When a freestanding NW (wire axis ∥ [110], D = 0.48 nm) of copper (Cu) in Fm-3m, cubic (4 atoms per repeat) is calculated with PBEsol on rescaled r²SCAN geometries (remark: this method missed its lab check on elements' work functions), the workfunction ϕ is 4.52 eV.